formula	symmetry	system	theory	remark	result
HfTaNb4Ge6Sb5Te	P4mm	(001)-oriented surface	r2SCAN meta-GGA	-	surface energy γ 0.3 J m-2
Sc6Ti21C26	Fm-3m	-	r2SCAN meta-GGA	the magnetic order is undecided	largest local moment 0.03 Bohr magnetons; saturation magnetisation μ_0M_s 0.02 T; unsigned degree of spin polarisation at EF 3 %